Computed values

* Zn<sub>3</sub>Si<sub>2</sub>P<sub>6</sub>H<sub>4</sub> (I-42d): r2SCANh calculated E<sub>g</sub>^dir 2.82 eV, mass density 3.01 g/cm³, energy above the convex hull of competing phases 26 meV atom⁻¹